Calculated properties

| Compound | Functional | Remark | log₁₀ of the rate coefficient in cm³ molecule⁻¹ s⁻¹ at 100 °C in the high-pressure limit | log₁₀ of the rate coefficient in cm³ molecule⁻¹ s⁻¹ at 200 °C in the high-pressure limit | log₁₀ of the rate coefficient in cm³ molecule⁻¹ s⁻¹ at 300 °C in the high-pressure limit | log₁₀ of the rate coefficient in cm³ molecule⁻¹ s⁻¹ at 400 °C in the high-pressure limit |
|---|---|---|---|---|---|---|
| gas-phase oxidative addition of CH3OH to RhH(CO)3 to form RhH2(CH3O)(CO)3 | transition-state theory with Eckart tunneling on PW6B95-D3(BJ)//ωB97X-D3(BJ) | the same calculation in ωB97M-V missed its lab check on rates; may be far slower at low pressure | -37.0 | -32.3 | -29.2 | -26.9 |
| homogeneous gas reaction in which SiHF3 and BH3 swap ligands to yield SiH2F2 and BH2F | transition-state theory with Eckart tunneling on CCSD(T)//ωB97X-D3(BJ) | not checked against measurements | -23.3 | -21.2 | -19.7 | -18.7 |
| BBr2 + GeH3Br abstraction channel of the gas-phase BBr3 + GeH3 reaction | transition-state theory with Eckart tunneling on r2SCAN-D4//ωB97X-D3(BJ) | - | -20.9 | -19.4 | -18.4 | -17.6 |
| protonolysis channel of the gas-phase TaBr5 + CH3CH(CH3)OH reaction leading to Ta(CH3CH(CH3)O)Br4 + HBr | transition-state theory with Eckart tunneling on PBE0-D3(BJ)//ωB97X-D3(BJ) | the same calculation in ωB97M-V missed its lab check on rates; overstated, as the saddle lies below the reactants | -13.3 | -13.8 | -14.0 | -14.2 |
| protonolysis channel of the gas-phase HfCl4 + (CH3)3CNH2 reaction leading to Hf((CH3)3CNH)Cl3 + HCl | transition-state theory with Eckart tunneling on ωB97M-V//ωB97X-D3(BJ) | this method missed its lab check on rates | -22.2 | -20.6 | -19.5 | -18.8 |
| gas-phase formation of SiH2ISiCl3 and HI from SiH2I2 and SiHCl3 by silylation | transition-state theory with Eckart tunneling on r2SCAN-D4//ωB97X-D3(BJ) | not checked against measurements | -44.0 | -37.8 | -33.8 | -30.9 |